hexagonal cobaltous oxide was studied in r2SCAN+U, where its modulus of elasticity in shear equals 35 GPa and its tensile modulus equals 97 GPa. In the lab, CoO (Fm-3m) shows a shear modulus of 71.3 GPa (298 K) and a Young's modulus of 170 GPa.

perovskite-type cadmium metagermanate was studied in DFT-r2SCAN, where its modulus of elasticity in shear equals 111 GPa and its tensile modulus equals 283 GPa.